{"compound": "hexagonal CaC12", "space_group": "P6/mmm, #191", "method": "PET-OMat-S (machine-learned potential)", "remark": "doubtful: it includes the strain energy of another functional's geometry", "ΔHf [eV per atom]": -0.1}
{"compound": "W2Te3S", "space_group": "Cm", "method": "DFT-LDA", "remark": "doubtful: it includes the strain energy of another functional's geometry", "ΔHf [eV per atom]": -0.3}
{"compound": "tetragonal CaAu2In2", "space_group": "I4/mmm, #139", "method": "DFT (PBEsol)", "ΔHf [eV per atom]": -0.5}
{"compound": "LN-type ZnSnO3", "method": "PBEsol+D3", "ΔHf [eV per atom]": -1.7}
{"compound": "hexagonal BaAl4O7", "space_group": "P63/m, #176", "method": "DFT (PBEsol)", "ΔHf [eV per atom]": -3.1}
{"compound": "orthorhombic NiPS", "space_group": "Pca21, #29", "method": "HSE06 hybrid DFT", "remark": "doubtful: it includes the strain energy of another functional's geometry", "ΔHf [eV per atom]": -0.4}
{"compound": "monoclinic Mg2Hg2Te3Se", "space_group": "Pm, #6", "method": "PET-OMAD-S (machine-learned potential)", "ΔHf [eV per atom]": -0.5}
{"compound": "GdPd2In", "space_group": "Fm-3m", "method": "DFT (PBEsol)", "ΔHf [eV per atom]": -0.8}